Calculated properties

We ran PBEsol on Hf₃TaN in Pm-3m, no. 221 and found that its E_form is -0.74 eV per atom. We ran optB86b-vdW on Cu₃Ni in R-3m, no. 166 (remark: doubtful: it includes the strain energy of another functional's geometry) and found that its E_form is 0.05 eV per atom. When BaSrCaFeS₆ in F-43m, no. 216 is calculated with HSE06, the E_form is -1.13 eV per atom. When Mn3PdPt2Ni6 in C2/m is calculated with WC (remark: doubtful: it includes the strain energy of another functional's geometry), the E_form is -0.17 eV per atom. We ran r²SCAN+rVV10 on ordered Ga₀.₂₅In₀.₇₅As₀.₅P₀.₂₅Sb₀.₂₅ in Cm, no. 8 and found that its E_form is -0.29 eV per atom. When SnGe₂Br₆ in C2/m, no. 12 is calculated with rSCAN (remark: doubtful: it includes the strain energy of another functional's geometry), the E_form is -0.75 eV per atom. When Au3Ag in Pmm2 is calculated with MS-PBEl, the E_form is -0.03 eV per atom. When CsVCl₆ in R-3, no. 148 is calculated with PET-OMAD-S (machine-learned potential), the E_form is -1.32 eV per atom. When Rh₅CuAl₄ in P4/mmm, no. 123 is calculated with PET-OMat-S (machine-learned potential), the E_form is -0.88 eV per atom. When Na₂HgSiSSe₃ in Cm, no. 8 is calculated with PBEsol, the E_form is -0.68 eV per atom. We ran r²SCAN+D3(BJ)-ATM on ordered Mg₀.₆Zn₀.₄S₀.₆Se₀.₄ in R3m, no. 160 (remark: doubtful: it includes the strain energy of another functional's geometry) and found that its E_form is -1.35 eV per atom. We ran HSE06 on La2In2O2Se3S in Pmc21 and found that its E_form is -1.84 eV per atom.